Simulation summary

KCsPH in P3m1 / r²SCAN+rVV10 / in-plane (ab) electron effective mass 0.29 m_0 / electron effective mass along c 0.56 m_0
C5H9NO2 in P2_12_12_1 / r²SCAN+rVV10 / electron effective mass along [010] 3.6 m_0 / electron effective mass along the a axis 5.0 m_0 / electron effective mass along c 18 m_0
PaLiK2S4 in P2/m / r²SCAN+rVV10 / electron effective mass along [010] 3.8 m_0
ramsdellite MnO2 in Pnma / r²SCAN+U / electron effective mass along [010] 1.5 m_0 / electron effective mass along c 4.3 m_0 / electron effective mass along the a axis 12 m_0
U2AcCs3Te6 in C2/m / r²SCAN+rVV10 / electron effective mass along [010] 0.37 m_0 / electron effective mass along the a axis 0.38 m_0 / conduction-band effective mass normal to the (001) plane 0.61 m_0
C2H12BI3N2 in P2_1/m / r²SCAN+rVV10 / electron effective mass along c 0.069 m_0 / electron effective mass along [010] 10 m_0
4H-SnSe2 in P63mc / r²SCAN+rVV10 / in-plane (ab) electron effective mass 0.29 m_0 / electron effective mass along c 0.37 m_0; vs measured: SnSe2 (trigonal, P-3m1): electron mass 0.4 m_e, electron mass 2.9 m_e (density-of-states)
CaTl3Rb3Br8 in R-3m / r²SCAN+rVV10 / in-plane (ab) electron effective mass 0.50 m_0 / electron effective mass along c 1.1 m_0
Rb3CmF8 in I4/mmm / r2SCAN meta-GGA / in-plane (ab) electron effective mass 17 m_0 / electron effective mass along c 17 m_0
C9H13Cl2N3O4PtS in P-1 / r²SCAN+rVV10 / electron m* at 3° relative to [10−1] 12 m_0 / electron m* at 30° relative to [101] 16 m_0
BeNa6S4 in P6_3mc / r2SCAN meta-GGA / in-plane (ab) electron effective mass 0.37 m_0 / electron effective mass along c 0.54 m_0
TiSc2Li3S6 in C2/m / r2SCAN meta-GGA / effective electron mass at 15° to the a direction 0.57 m_0 / electron effective mass along [010] 1.1 m_0 / electron effective mass at 15° from the normal to the ab plane 1.2 m_0
BeN2H6Cl2 in P2_1/c / r²SCAN+rVV10 / conduction-band effective mass 12° off the bc-plane normal 0.47 m_0 / electron effective mass perpendicular to that direction 0.46 m_0
Tc2MnHgO8 in P-3m1 / r²SCAN+U+rVV10 / in-plane (ab) electron effective mass 3.6 m_0 / electron effective mass along c 14 m_0
Ga2Na2GeO6 in C2/m / r2SCAN meta-GGA / electron effective mass along [010] 0.32 m_0 / electron effective mass along the a axis 0.32 m_0 / conduction-band effective mass normal to the (001) plane 0.47 m_0
PmTbS3 in Pnma / r2SCAN meta-GGA / electron effective mass along [010] 0.38 m_0 / electron effective mass along c 0.39 m_0 / electron effective mass along the a axis 0.43 m_0
thallium cadmium chloride in Pnma / r²SCAN+rVV10 / electron effective mass along [010] 0.37 m_0 / electron effective mass along the a axis 0.65 m_0 / electron effective mass along c 10 m_0
ZnYPS in R-3m / r²SCAN+rVV10 / in-plane (ab) electron effective mass 0.29 m_0 / electron effective mass along c 0.97 m_0
HgNaFrSe2 in Cmme / r²SCAN+rVV10 / electron effective mass along [010] 0.26 m_0 / electron effective mass along c 0.35 m_0 / electron effective mass along the a axis 0.45 m_0
C15H17Cl2NO in Cc / r²SCAN+rVV10 / conduction-band effective mass 5° off the bc-plane normal 1.7 m_0 / m_e* at 5° from c 2.6 m_0 / electron effective mass along [010] 2.6 m_0
Rb3TlV2O8 in P-3m1 / r2SCAN meta-GGA / in-plane (ab) electron effective mass 6.6 m_0
BaScO5As in C2/c / r2SCAN meta-GGA / conduction-band effective mass 17° off the bc-plane normal 0.47 m_0 / electron effective mass along [010] 0.53 m_0 / m_e* at 17° from c 0.71 m_0
GaCuIBr3 in P1 / r²SCAN+rVV10 / effective mass of electrons in the [110] direction 0.38 m_0 / electron m* at 18° relative to [10−1] 0.53 m_0 / electron m* at 3° relative to [01−1] 0.57 m_0
W3ZrK2O12 in R-3m / r2SCAN meta-GGA / in-plane (ab) electron effective mass 1.1 m_0